Calculated properties

orthorhombic O5PbTi2 (Pmmn) / DFT-r2SCAN / frequency of the strongest IR mode: 488 1/cm / integrated IR intensity (strongest peak): 2063 km/mol / sum of IR intensities: 9304 km/mol / highest longitudinal-optic (LO) polar mode frequency: 950 1/cm